Computed values

hybrid DFT (HSE06) predicts that NaZn3AlS5 [Pmn2_1] has a calculated least direct gap of 3.13 eV.